Simulation summary

crystal, case, functional, remark, change Δp in the outward component of the cell's electric dipole moment from the starting surface to the final state with products adsorbed [e Å]
amorphous SiO2 with a surface OH concentration of 4.1 × 10¹⁴ cm⁻², "etch step (*O)2SiF2 + H(g) → (*O)SiHF2 + *O• (H• breaking the Si-O back bond, from the Si side; once the site has reacted with 1 HF), initial bond lengths of one Si at the site: Si–F 1.57, 1.58 Å and Si–O 1.60, 1.61 Å, 1.61 Å bond cleaved, 1.45 nm² cell", r2SCAN+rVV10, "its electronic state is in doubt; one patch of a glass that a learned potential made; one site of one small amorphous model; other bonds change too; the surface is metastable, as it has a lower form", -0.34